Simulation summary

LiCe2HO3 (Immm, no. 71); r2SCAN; average volume per atom 11.9 A^3/atom